DFT results

r²SCAN gives Bi2 Mg7 Sb5 Sm2 (P-3m1) (remark: 4f moments left out) a net magnetic moment μ of 0.00 Bohr magnetons per atom.
r2SCAN+D4 gives Au3 Br2 (Cmcm) an atomic volume of 26.4 Å3/atom.